Computed values

| Formula | Space group | Case | Method | Remark | Formation energy relative to the most stable Ti site in the extreme Cu-rich limit, where a native defect has zero formation energy [eV] | Formation energy relative to the most stable Ti site in the extreme Al-rich limit, where a native defect has zero formation energy [eV] | Formation energy relative to the most stable Ti site, at the midpoint of the chemical potential range [eV] |
|---|---|---|---|---|---|---|---|
| CuAl | No. 12 | Ti(Cu), copper site, Wyckoff 2a, monoclinic angle β = 125° | RPBE | not checked against measurements | 0.73 | 0.46 | 0.46 |